{"compound": "interstitial O2 molecule in 1:4:1 amorphous In-Ga-Zn oxide (ratio In:Ga:Zn)", "system": "at the edge of a void, where it stays an S = 1 O2 molecule at net charge 0, neither O attached to a metal, electron chemical potential at the CBM, O2 gas reservoir", "method": "DD-PBE0", "remark": "a learned potential made the glass; not checked against measurements, and a related check on crystals missed; without dispersion; one site in one model", "formation energy in charge state 0 [eV]": 1.24, "formation energy in charge state -1 [eV]": -0.18, "formation energy in charge state -2 [eV]": -1.11}
{"compound": "bare Cu2O(111)", "system": "ordered monolayer of the sulfonic acid C6H6O3S (R-SO3H → RSO3* + H*, R = phenyl, H* on a surface anion), 4.84 molecules per nm², 3 per cell", "method": "rev-vdW-DF2", "remark": "this kind of calculation missed its lab check; such tilts were far too large; a non-stoichiometric surface may be more stable; not every molecule is bonded to the surface; protons moved, so the layer isn't quite the equation's product; includes a rearrangement of the surface", "average tilt of the tails away from the perpendicular to the surface [degrees]": 14}
{"compound": "ZnO(10-10) (wurtzite, clean surface)", "system": "surface O atom (bonded to 3 Zn, and to Hf of the adsorbate; 1.0 Å below the adsorbate-free surface's top heavy atom; one of 2 alike) beside the adsorbed product of the step HfCl3* → HfCl2* + Cl* (earlier: HfCl4 dissociates at its bond to Cl), adsorption density 0.75 nm⁻²", "method": "PBEsol ΔSCF on r²SCAN+rVV10 geometries", "remark": "its lab check passed, but had no case like this; the product may have lower forms", "EB(O 1s) (adsorbate-free surface E_vac = 0, calibrated to one experimental line) [eV]": 535.89, "oxygen 1s core-electron binding energy shift (ΔCEBE) from the same level in the substrate [eV]": 0.27}
{"compound": "gaseous OSFO2", "method": "ωB97M-V//ωB97X-D3(BJ)", "remark": "not checked against measurements", "adiabatic ionization energy (AIE) [eV]": 12.66}
{"compound": "diffusion of the interstitial H in bulk C11b WSi2", "method": "r²SCAN", "remark": "not checked against measurements", "migration energy (Em) [eV]": 0.31}
{"compound": "amorphous In-Ga-Zn-O (In:Ga:Zn = 4:2:3)", "system": "O atom (bonded to 3 In and 1 Zn; 3.32 Å from the defect) at an O vacancy (charge +2; the missing O was bonded to 2 In, 1 Ga and 1 Zn; nearest metals Zn at 2.0 Å, In at 2.2 Å, Ga at 2.3 Å, In at 2.6 Å and Zn at 3.1 Å)", "method": "HSE06 on r²SCAN geometries", "remark": "such values missed their lab check; a learned potential made the glass", "oxygen-17 quadrupolar coupling C_Q [MHz]": 3.87}
{"compound": "Ar + Rh system (two neutral atoms in free space)", "system": "lowest state found, referenced to the free atoms", "method": "scalar-relativistic CCSD(T)", "remark": "not checked against measurements", "E_int at R = 1.3 Å [eV]": 30.79, "E_int at R = 1.4 Å [eV]": 20.25, "E_int at R = 1.5 Å [eV]": 13.26, "E_int at R = 1.6 Å [eV]": 8.617, "E_int at R = 1.8 Å [eV]": 3.293, "E_int at R = 2 Å [eV]": 1.448}
{"compound": "low-density non-crystalline InGaZnO4 (mass density 5.24 g/cm³)", "system": "O atom (bonded to 2 In and 1 Ga; to 1 In and 2 Ga without the defect; 1.96 Å from the defect) at an O vacancy (charge +2; the missing O was bonded to 2 In, 1 Ga and 1 Zn; nearest metals Zn at 1.9 Å, Ga at 2.0 Å, In at 2.3 Å, In at 3.1 Å and In at 3.6 Å)", "method": "r²SCAN", "remark": "not checked against measurements; a learned potential made the glass; includes a lasting rearrangement of the glass; without the cell's charged background, about 0.2 eV higher per unit of positive charge; with the core hole its sign may differ", "initial-state O 1s core-level shift (CLS) from the mean O binding energy in the defect-free film [eV]": -0.18, "initial-state chemical shift of the O 1s XPS binding energy from the same atom's defect-free value [eV]": -0.43}
{"compound": "polar orthorhombic (Pca21) Hf0.5Zr0.5O2 with Sr on 3.12% of the cation sites and compensating vacancies on 1.56% of the O sites", "system": "(111) film, -2% biaxial strain, Zr16Hf15SrO63 SQS cell, single domain, axis 1 = long axis, axis 3 ∥ P (fluorite reference)", "method": "r²SCAN", "remark": "not checked against measurements", "elastic constant C11 [GPa]": 401, "elastic constant C22 [GPa]": 388, "elastic constant C33 [GPa]": 381, "elastic constant C23 [GPa]": 130, "elastic constant C13 [GPa]": 128, "elastic constant C12 [GPa]": 161}
{"compound": "am-Al2O3 with a surface OH concentration of 7.2 per nm²", "system": "surface O atom (bonded to H, and to S of the adsorbate; accepting an H bond from O, donating an H bond to O; 0.1 Å below the adsorbate-free surface's top heavy atom) beside reacted atomic S (turned into HOS (with OH from the slab, on Al)), adsorption density 0.90 nm⁻²", "method": "r²SCAN ΔSCF on r²SCAN+rVV10 geometries", "remark": "its lab check passed, but had no case like this; one small patch, and a learned potential made the glass; the surface is metastable, as it has a lower form; other products may be lower", "EB(O 1s) (adsorbate-free surface E_vac = 0, calibrated to one experimental line) [eV]": 537.73, "oxygen 1s core-electron binding energy shift (ΔCEBE) from the same level in the substrate [eV]": 1.70, "O 1s initial-state shift vs. the substrate line [eV]": 1.37, "final-state contribution to the O 1s core-level shift relative to the substrate peak [eV]": 0.33}
{"compound": "reaction SbHBr(g) → SbBr(g) + H(g)", "method": "PBE0-D3(BJ)//ωB97X-D3(BJ)", "remark": "not checked against measurements", "ΔE_diss(0 K) [eV]": 2.44}
{"compound": "freestanding (0001)-oriented film of wurtzite AlN (P63mc, 6 cation layers thick)", "system": "adsorption of OH⁻ at the positive polar face and H⁺ at the opposite face, each at an areal density of 3 per 33 Å², 2×2 cell", "method": "r²SCAN+rVV10", "remark": "not checked against measurements", "layer-resolved ECoN, cation layer 1 from the positive (P+) polar surface": 4.4, "layer-resolved ECoN, cation layer 2 from the positive (P+) polar surface": 4.0, "layer-resolved ECoN, cation layer 3 from the positive (P+) polar surface": 4.0, "layer-resolved ECoN, cation layer 4 from the positive (P+) polar surface": 4.0, "layer-resolved ECoN, cation layer 5 from the positive (P+) polar surface": 4.0, "layer-resolved ECoN, cation layer 6 from the positive (P+) polar surface": 3.9}